Computed values

When a surface Rh atom (bonded to 2 H and 9 Rh; 0.2 Å above the adsorbate-free surface's top heavy atom) beside intact adsorbed H2 on bare Rh(111) (coverage 1.01 per nm²) is calculated with r2SCAN ΔSCF on r2SCAN+rVV10 geometries (remark: partly dissociated, with a bond stretched by over 18%; at best metastable, as a reacted form is lower), the rhodium 3d5/2 electron binding energy below the Fermi level after calibration against a single experimental peak is 307.41 eV, the ΔE_B(Rh 3d5/2) relative to the substrate line is 0.19 eV, the initial-state component of the Rh 3d5/2 binding energy shift with respect to the substrate line is -0.11 eV and the relaxation contribution to the Rh 3d5/2 chemical shift with respect to the substrate peak is 0.30 eV.